Simulation summary

* Sc₃Ni₃Al (Cmcm): r2SCAN mass that the first step takes up as H2 0.60 %